Calculated properties

We ran RPBE//rev-vdW-DF2 on the reaction Rh(CH2CHCHCH2)(Cp)* → Rh(CH2CHCCH2)(Cp)* + H* on Rh(211) precovered with 7.9 O per nm² (1.78 nm² surface supercell) (remark: the surface itself rearranges; the layer rearranges into a higher form than its reference, and a lower one may exist; the reactant is unbound in this method, so this means little) and found that its E$_{a}$ from the adsorbed reactant is 0.68 eV.
When the elementary step *C$_{2}$H$_{6}$ → *C$_{2}$H$_{5}$ + *H on tetragonal-phase MoSi$_{2}$(110) with mixed Mo/Si termination is calculated with r2SCAN+rVV10//rev-vdW-DF2 (remark: the same calculation in rev-vdW-DF2 missed its lab check), the E$_{a}$ from the adsorbed reactant is 1.02 eV and the E$_{TS}$ − E(gas-phase reactant) is 0.61 eV.
When the reaction Al(N(CH3)2)(CH3)* → Al(N(CH3)2)* + CH3* on Al-terminated D023-ZrAl3(110) is calculated with optB88-vdW//rev-vdW-DF2 (remark: the same calculation in rev-vdW-DF2 missed its lab check), the E$_{a}$ from the adsorbed reactant is 0.81 eV.
When the reaction Co(Me-amd)2* → Co(CH3NC(CH2)NCH3)(Me-amd)* + H* on Si-terminated CoSi2(111) precovered with 2.7 N(CH3)2 per nm² (1.49 nm² cell, Me-amd: N,N'-dimethylacetamidinate) is calculated with RPBE//rev-vdW-DF2 (remark: an adsorbed state may be short-lived; the reactant is unbound in this method, so this means little), the E$_{a}$ from the adsorbed reactant is 1.08 eV.
When the reaction Co(Me-amd)2* → Co(CH3NC(CH3)NCH2)(Me-amd)* + H* on Co/Si-terminated CoSi(100) precovered with 3.8 I per nm² (1.56 nm² cell, Me-amd: N,N'-dimethylacetamidinate) is calculated with r2SCAN+rVV10//rev-vdW-DF2 (remark: the same calculation in rev-vdW-DF2 missed its lab check on clean surfaces' barriers; the energy of spin polarization is rev-vdW-DF2's; the barrier may be far too high, as the path may not begin at the reactant's lowest pose; the search may have missed a lower arrangement of the layer; the slab's lower magnetic state isn't used; may be bound too weakly, as this method favours another spin), the E$_{a}$ from the adsorbed reactant is 1.75 eV.
When the reaction Ru(tmm)(CO)3* → Ru(tmm)(CO)2* + CO* on Ru(0001) precovered with 7.5 CO per nm² (1.59 nm² cell, tmm: trimethylenemethane) is calculated with r2SCAN+rVV10//rev-vdW-DF2 (remark: the same calculation in rev-vdW-DF2 missed its lab check on clean surfaces' barriers; an earlier saddle may be higher), the E$_{a}$ from the adsorbed reactant is 0.12 eV and the E$_{TS}$ − E(gas-phase reactant) is -3.09 eV.
We ran optB88-vdW//rev-vdW-DF2 on H loss from adsorbed SiH$_{2}$Cl$_{2}$ to give SiHCl$_{2}$* and H* on the Ni/Si termination of NiSi(111) after preadsorption of 8.6 CO/nm² (1.16 nm² surface supercell) (remark: the same calculation in rev-vdW-DF2 missed its lab check on clean surfaces' barriers; the surface itself rearranges; the barrier may be too high, as the path starts above the reactants' lowest state) and found that its E$_{a}$ from the adsorbed reactant is 1.53 eV.
We ran r2SCAN+rVV10//rev-vdW-DF2 on the reaction Ni(tmeda)Cl2* → Ni(CH3N(CH3)CH2CHN(CH3)CH3)Cl2* + H* on Al/Ni-terminated NiAl(110) precovered with 21.9 Ni per nm² (1.64 nm² cell, tmeda: tetramethylethylenediamine) (remark: the same calculation in rev-vdW-DF2 missed its lab check on clean surfaces' barriers; may include the slab's own magnetism; the program warned about an electronic state; an adsorbed state may be short-lived; the barrier may be too low, as DFT didn't follow the whole path; may be bound too weakly, as this method favours another spin) and found that its E$_{a}$ from the adsorbed reactant is 1.20 eV.
When NH$_{3}$(ad) → NH$_{2}$(ad) + H(ad) on EtCp/Ir(211) (EtCp precoverage 1.6 × 10¹⁴ cm⁻²) (1.82 nm² surface supercell) is calculated with rev-vdW-DF2 (remark: this method missed its lab check on clean surfaces' barriers), the E$_{a}$ from the adsorbed reactant is 0.89 eV and the transition-state energy relative to the separately adsorbed products is 1.64 eV.
When the reaction MoCp(CO)2(NO)* → Mo(CO)2(NO)* + (Cp)* on Mo(111) is calculated with optB88-vdW//rev-vdW-DF2 (remark: the same calculation in rev-vdW-DF2 missed its lab check; an adsorbate's ring lies on the surface, and has nearly left its metal; it probably has a faster way to split), the E$_{a}$ from the adsorbed reactant is 0.71 eV.
When SiI$_{2}$CH$_{3}$_ad → SiICH$_{3}$_ad + I_ad on TiSi$_{2}$(021) (C49 phase, Si termination, axes b > c > a) is calculated with r2SCAN+rVV10//rev-vdW-DF2 (remark: the same calculation in rev-vdW-DF2 missed its lab check; the surface itself rearranges), the E$_{a}$ from the adsorbed reactant is 0.27 eV.
We ran RPBE//rev-vdW-DF2 on the reaction COH* → OH* + C* on Al/Cu-terminated η2-CuAl(001) (axes b < c < a) and found that its E$_{a}$ from the adsorbed reactant is 0.10 eV.
We ran r2SCAN+rVV10//rev-vdW-DF2 on Al(N(CH$_{3}$)$_{2}$)* → Al* + N(CH$_{3}$)$_{2}$* on Al/Ru-terminated RuAl(110) (remark: the same calculation in rev-vdW-DF2 missed its lab check; the slab's lower magnetic state isn't used) and found that its E$_{a}$ from the adsorbed reactant is 0.84 eV.
We ran RPBE//rev-vdW-DF2 on adsorbed CH$_{3}$O → adsorbed CH$_{3}$ + adsorbed O on θ-CuAl$_{2}$(101) with Al/Cu termination and found that its E$_{a}$ from the adsorbed reactant is 1.40 eV.